At the HSE06-D3(BJ)//r2SCAN+rVV10 level, the etch reaction 1/2 Y2O3(s) + 3 HCl(g) + 2 NH3(g) → YCl3(NH3)2(g) + 1.5 H2O(g) of Y₂O₃ bulk (Ia-3) (remark: only r2SCAN+rVV10 has a lab check's verdict) shows an energy of the overall reaction per atom removed of -1.50 eV.
At the r2SCAN ΔSCF on r2SCAN+rVV10 geometries level, a surface Co atom (bonded to 9 Co, and to Si of the adsorbate; level with the adsorbate-free surface's top heavy atom; one of 2 alike) beside the adsorbed product of the step SiH2Cl* → SiH2* + Cl* (earlier: SiH2Cl2 dissociates at its bond to Cl) on bare Co(0001) (coverage 1.19 per nm²) (remark: its lab check passed, but had no case like this; its calibration, in a metal, may not carry over; the product may have lower forms; about the mean of a spin-split line) shows an E_B(Co 2p3/2) (E_F = 0, calibrated to one experimental line) of 778.37 eV.
At the LDA level, layered hexagonal (held flat) AlN with Zn on 8.33% of the cation sites and Zr on 8.33% of the cation sites (clamped to the wurtzite phase's (0001) plane at -1% biaxial strain, one quasi-random Al40Zn4Zr4N48 cell) (remark: not checked against measurements) shows a ΔE vs. wurtzite film of 401.1 meV per formula unit.
According to HSE06 on r2SCAN geometries, a Ga atom (bonded to 5 O; 4.00 Å from the defect) at an O vacancy with one H 2.1 Å away (charge -1; as H on metal; the missing O was bonded to 3 Ga; the metals nearest to the vacant site are Ga at 1.4 Å, Ga at 1.6 Å, Ga at 2.2 Å, Ga at 3.2 Å and Ga at 3.6 Å) in Ga₂O₃ (amorphous) (remark: such values missed their lab check; a learned potential made the glass; metals trap two of the electrons) has a ⁷¹Ga C_Q of -19.0 MHz.
According to rev-vdW-DF2, the reaction CCHCHCHCHC* → 2 CHCHC* on Si/Ti-terminated C54-TiSi2(131) (axes a < b < c) (remark: not checked against measurements) has a Δ_rE for separately adsorbed species of -0.20 eV.
At the LAK on r2SCAN geometries level, a Zn atom (bonded to 4 O at 1.92 to 2.05 Å) in a-In-Zn-O (cation ratio In:Zn = 2:1) (sample 8, generated by quenching, no defect introduced) (remark: such values missed their lab check; a learned potential made the glass) shows a C_Q(⁶⁷Zn) of 25.1 MHz.
At the transition-state theory on r2SCAN+rVV10 level, the etch step (*O)3Si(OH) + HCl(g) + H2O(g) → (*O)3SiCl + H2O(g) + H2O(g) (HCl replacing OH, with H2O as the proton's relay) on amorphous SiO₂ slab with an areal density of 4.1 OH per nm² (site with one Si atom initially bonded to four O atoms (1.59, 1.61, 1.64, 1.65 Å), 1.45 nm² surface cell) (remark: this method missed its lab check on barriers; a higher saddle may lie on the way; one patch of a glass that a learned potential made; one site of one small amorphous model; the products lie above the transition state; the saddle covers only a later part of the step; the surface is metastable, as it has a lower form) shows a log10(k/s⁻¹) from the adsorbed state at 25 °C of -8.2, a log10(k/s⁻¹) from the adsorbed state at 250 °C of 0.5 and a log10(k/s⁻¹) from the adsorbed state at 600 °C of 5.1.
At the optB88-vdW//rev-vdW-DF2 level, AlH(CH₃) on Al₃Ti(110) with Al termination and an Cl precoverage of 10.0 per nm² (surface cell area 1.4 nm²) (remark: the same calculation in rev-vdW-DF2 missed its lab check on clean surfaces; the surface itself rearranges; the layer rearranges into a lower form than its reference; an adsorbed state may be short-lived; may include a further rebuilding of the surface; it binds differently on the clean surface) shows a ΔΔE_ads vs. clean surface (positive = weaker binding) of 0.20 eV.
According to ωB97X-D3(BJ), the TS of the silylation HfI₄(g) + Si₂Cl₆(g) → Hf(SiCl₃)I₃(g) + SiCl₃I(g) (on the singlet potential energy surface) has a Hf-Si Mayer bond order (extra bond between the reactants) of 0.12 and a Σq_Hirshfeld (atoms of reactant 1) of -0.02 e.
At the RPBE//r2SCAN+rVV10 level, the etch reaction TiO2(s) + 4 Htfac(g) → Ti(tfac)4(g) + 2 H2O(g) (tfac = trifluoroacetylacetonate) of TiO₂ bulk (P42/mnm) (remark: only r2SCAN+rVV10 has a lab check's verdict) shows an energy of the overall reaction per atom removed of 1.01 eV.
According to HSE06, substitutional Sc on the Mg site neighboring a vacancy on the O sublattice in magnesium oxide (MgO) (energetically preferred configuration in each charge state) (remark: the supercell may bias an open shell's anisotropy; not checked against measurements) has a lowest (most negative or least positive) strain derivative of the formation energy among defect orientations, (001) biaxial tension, q = 0 of -133 meV/%, a biaxial strain coefficient of the defect formation energy ((001) plane, tensile positive), highest value over all orientations, charge state 0 of -68 meV/%, a strain sensitivity of the defect formation energy under [110] uniaxial tensile stress, signed minimum over orientations (q = 0) of -64 meV/% and a strain derivative of the defect formation energy for uniaxial stress along [110] (tensile strain positive), charge state 0, maximum over defect orientations of -32 meV/%.
At the HSE06 level, a substitutional Ir impurity in carbon (C) (No. 227) (charge 0, spin 1/2, about C3v symmetry, nucleus: C with 4 C at 1.49 to 1.56 Å, 2.69 Å from the atom with the most spin, mean of 3 alike) shows a ¹³C hyperfine tensor eigenvalue with the smallest absolute value of 12.6 MHz, a middle principal component of the carbon-13 HFC tensor (ordered by magnitude) of 13.0 MHz, a principal ¹³C hyperfine coupling constant of largest magnitude of 17.9 MHz and a core spin-polarisation contribution to the ¹³C Fermi contact term of -0.83 MHz.